Simulation summary

DFT-r2SCAN run on Y2Au3Sn2 (R-3m, rhombohedral) finished: plasma frequency ω_p = 3.41 eV, √⟨v_F²⟩ = 5.41 ×10⁵ m/s, λ × ρ_0 = 24.1 ×10⁻¹⁶ Ω m², lowest Drude plasma frequency = 2.64 eV, largest principal plasma frequency = 3.73 eV, ρλ along the most favorable axis = 20.2 ×10⁻¹⁶ Ω m²
DFT-r2SCAN run on BaNi2Ga2 (Fddd, orthorhombic) finished: plasma frequency ω_p = 3.43 eV, √⟨v_F²⟩ = 3.93 ×10⁵ m/s, λ × ρ_0 = 17.9 ×10⁻¹⁶ Ω m², lowest Drude plasma frequency = 3.36 eV, largest principal plasma frequency = 3.47 eV, ρλ along the most favorable axis = 17.2 ×10⁻¹⁶ Ω m²